Within r2SCAN + SOC, MnRu (Pnma, orthorhombic) is found to have an orbital magnetic moment of manganese with spins along c of 0.027 μB, an orbital magnetic moment of ruthenium with spins along c of 0.013 μB and an orbital contribution to the Mn magnetic moment with spins oriented along the a axis of 0.027 μB.
Ni8RuPt2 (P-1, triclinic) was studied in r2SCAN, where its EFG tensor eigenvalue V_zz for Pt equals -2.93 ×10²¹ V/m² and its Pt quadrupolar asymmetry parameter η_Q equals 0.55.
Within r2SCAN+U, a random alloy of CaV0.125Zr0.875O3 (Pnma) is found to have a net magnetic spin moment μ_spin of 0.00 μB per atom.
Within HSE06, Mg vacancy in Mg2Al2Se5 (P-3m1) is found to have a transition level ε(0/-1) measured from the VBM of 0.55 eV and a transition level ε(0/-1) measured down from the CBM of 1.59 eV.
CrPd4PtP (P4/mmm, tetragonal) was studied in r2SCAN + SOC, where its magnetocrystalline anisotropy K equals 1.35 MJ/m³, its magnetocrystalline anisotropy (MCA) equals 0.88 meV per magnetic atom, its magnetocrystalline anisotropy field μ₀H_A equals 8.5 T, its magnetic hardness parameter √(K/(μ₀M_s²)) equals 3.25 and its theoretical (BH)_max equals 32 kJ/m³.
Within r2SCAN, the As–As complex (As_{C}–As_{C}) in C (carbon) (Fd-3m, cubic) (remark: As_C–As_C(0) is lower with its parts further apart; As_C–As_C(-2) is lower with its parts further apart) is found to have a transition level ε(0/-2) measured from the VBM of 3.97 eV.
Within r2SCAN with HSE06 band edges, the Li self-interstitial in LiCuO (I4/mmm, tetragonal) (remark: further charges may be stable) is found to have a ZPL energy for hole capture by the 0 charge state of 1.16 eV, a relaxation energy E_rel (hole capture, initial charge 0) of 0.20 eV, a mean phonon energy ħω for hole capture at q = 0 of 59 meV, a luminescence peak if a centre of charge 0 captures a hole radiatively of 0.96 eV and an emission FWHM at 300 K for hole capture in charge state 0 of 0.28 eV.
Within HSE06 + SOC, holes in β-gallium(II) sulfide (P63/mmc, hexagonal) is found to have a thermoelectric power at 300 K and a carrier density of 1e+21 cm⁻³ of 28 μV K⁻¹.
Within r2SCAN, the 189Os Mössbauer spectrum of Rb2BaOsO4 (I-4, tetragonal) is found to have an Os quadrupole interaction eQV_zz of 22.35 mm/s, an EFG tensor eigenvalue V_zz for Os of 31.4 ×10²¹ V/m² and an Os quadrupolar asymmetry parameter η_Q of 0.00.
Within r2SCAN, the 197Au Mössbauer spectrum of La2PtAuZn4 (Amm2, orthorhombic) is found to have a ΔE_Q(Au) of 3.37 mm/s, an EFG tensor eigenvalue V_zz for Au of 31.4 ×10²¹ V/m² and an Au quadrupolar asymmetry parameter η_Q of 0.25.
Within r2SCAN+U shifted to the HSE06 gap, CoF3 (cobalt trifluoride) (P3121, trigonal) is found to have a long-wavelength index of refraction of 1.63, a high-frequency dielectric constant ε_∞ of 2.64, a n(589 nm) of 1.67, a Δn (long-wavelength limit) of 0.015, a birefringence at a wavelength of 589 nm of 0.017 and an Abbe number V_d of 20. Measurements on CoF3 (R-3c) find a refractive index of 1.726 (at 589 nm, along c).
Cu2SO4 (copper(I) sulfate) (C2/c, monoclinic) (at 300 K) was studied in r2SCAN, where its median MFP of heat-carrying phonons equals 4.1 nm and its median relaxation time τ of the heat carriers equals 2.4 ps.
Ta substituting for W in WN2 (tungsten dinitride) (Fd-3m, cubic) (in equilibrium with the phases into which the crystal would decompose) was studied in r2SCAN with HSE06 band edges, where its defect formation energy of the 0 charge state for E_F at the valence band edge equals 1.95 eV and its defect formation energy of the -1 charge state for E_F at the valence band edge equals 2.35 eV.
Within r2SCAN + SOC, Hf2TiFe3 (P4/mmm, tetragonal) is found to have an orbital magnetic moment of hafnium with spins along c of -0.010 μB, an orbital contribution to the Hf magnetic moment with spins oriented along the a axis of -0.010 μB and an orbital contribution to the Ti magnetic moment with spins oriented along the a axis of -0.017 μB.
Ti3NiIr2Zn2Al (Amm2, orthorhombic) was studied in r2SCAN, where its Ranganathan–Ostoja-Starzewski anisotropy index equals 0.02.
Within r2SCAN, LuCoIr2B2 (Cmmm, orthorhombic) is found to have an EFG tensor eigenvalue V_zz for B of -0.36 ×10²¹ V/m², a magnitude of C_Q(B) of 0.350 MHz and a highest ν_NQR(B) of 0.176 MHz.
Y2Ni3AuSn4 (P-4m2, tetragonal) was studied in r2SCAN, where its EFG tensor eigenvalue V_zz for Au equals -3.67 ×10²¹ V/m², its Au quadrupolar asymmetry parameter η_Q equals 0.00, its magnitude of C_Q(Au) equals 48.6 MHz and its highest ν_NQR(Au) equals 24.3 MHz.
Within r2SCAN+rVV10, the 197Au Mössbauer spectrum of SrAuScTe3 (Cmcm, orthorhombic) is found to have a ΔE_Q(Au) of 0.74 mm/s, an EFG tensor eigenvalue V_zz for Au of 6.64 ×10²¹ V/m² and an Au quadrupolar asymmetry parameter η_Q of 0.54.
Within r2SCAN, BaAlGeH (P3m1, trigonal) is found to have a polaron mass for electrons of 0.39 m0.
Within HSE06, Cu3Sn3S8 (R-3m) is found to have a size of the largest magnetic moment inside any copper atomic sphere of 0.50 μB.
Sc4IrAg3 (R-3m, rhombohedral) was studied in r2SCAN, where its EFG tensor eigenvalue V_zz for Ir equals 8.59 ×10²¹ V/m², its Ir quadrupolar asymmetry parameter η_Q equals 0.00, its magnitude of C_Q(Ir) equals 170 MHz and its highest ν_NQR(Ir) equals 84.8 MHz.
Fe2PtAu (Pmmm) was studied in r2SCAN + SOC, where its orbital magnetic moment of iron with spins along the b axis equals 0.066 μB, its orbital magnetic moment of platinum with spins along the b axis equals 0.086 μB, its orbital magnetic moment of iron with spins along c equals 0.058 μB and its orbital magnetic moment of platinum with spins along c equals 0.083 μB.
V3Sb(PO4)6 (P1, triclinic) was studied in r2SCAN shifted to the HSE06 gap, where its n(589 nm) equals 1.26 and its direct-transition absorption coefficient α(589 nm) equals 28 per μm.
Within HSE06 + SOC, electrons in AgCu2VSe4 (P-42m, tetragonal) is found to have a largest ratio of power factor to scattering time at 300 K of 13 ×10¹⁰ W/(m K² s), a largest ratio of power factor to scattering time at 600 K of 27 ×10¹⁰ W/(m K² s) and a largest ratio of power factor to scattering time at 900 K of 34 ×10¹⁰ W/(m K² s).
Within r2SCAN, the 197Au Mössbauer spectrum of Mg8AuGa2 (Immm, orthorhombic) is found to have a ΔE_Q(Au) of -0.83 mm/s, an EFG tensor eigenvalue V_zz for Au of -7.39 ×10²¹ V/m² and an Au quadrupolar asymmetry parameter η_Q of 0.63.
Within r2SCAN, Mn2IrPt9 (P4/mmm, tetragonal) is found to have a magnitude of C_Q(Ir) of 25.1 MHz and a highest ν_NQR(Ir) of 12.6 MHz.
TiTaPt6 (P4/mmm, tetragonal) was studied in r2SCAN + SOC, where its magnetocrystalline anisotropy K equals 0.054 MJ/m³ and its magnetocrystalline anisotropy (MCA) equals 0.042 meV per magnetic atom.
Within r2SCAN, Nb3Mo2Ir (Cmmm, orthorhombic) is found to have an EFG tensor eigenvalue V_zz for Ir of 24.0 ×10²¹ V/m² and an Ir quadrupolar asymmetry parameter η_Q of 0.13.
Within r2SCAN, Cr3Ni4Rh4 (Immm) is found to have a mean atomic volume of 12.4 Å³/atom.
TiMnRh6 (P4/mmm, tetragonal) was studied in r2SCAN + SOC, where its magnetocrystalline anisotropy K equals -0.81 MJ/m³ and its magnetocrystalline anisotropy (MCA) equals -0.56 meV per magnetic atom.
Within r2SCAN, Mg3Pd2Au2 (C2/m, monoclinic) is found to have an EFG tensor eigenvalue V_zz for Au of 12.7 ×10²¹ V/m² and an Au quadrupolar asymmetry parameter η_Q of 0.50.
Within r2SCAN, the 193Ir Mössbauer spectrum of Ti3Ir2Si3 (Cmcm, orthorhombic) is found to have a ΔE_Q(Ir) of -0.81 mm/s, an EFG tensor eigenvalue V_zz for Ir of -4.83 ×10²¹ V/m² and an Ir quadrupolar asymmetry parameter η_Q of 0.71.